Computed values

With r2SCAN meta-GGA, we obtain for an O atom (bonded to 1 In, 1 Ga and 1 Zn; 2.70 Å from the defect) at an O vacancy holding two H (charge +2; as one H on metal and a hydroxyl; the missing O was bonded to 2 In and 1 Zn; nearest metals In at 2.0 Å, Zn at 2.5 Å, Zn at 2.8 Å, Zn at 3.7 Å and Ga at 4.0 Å) in a-InGaZnO4 at a low density of 4.75 g/cm³ (remark: not checked against measurements; a learned potential made the glass; includes a lasting rearrangement of the glass; without the cell's charged background, about 0.2 eV higher per unit of positive charge; with the core hole its sign may differ) an initial-state O 1s binding-energy shift (relative to its element's mean in the defect-free film) of 0.24 eV and an initial-state O 1s binding-energy shift (relative to the same atom without the defect) of 0.53 eV.